Simulation summary

1. Ga2Al2NPAs2 (space group C2): WC (remark: doubtful: it includes the strain energy of another functional's geometry) energy of mixing from Ga4NPAs2 and Al4NPAs2 in the I-42m structure -0.084 meV/atom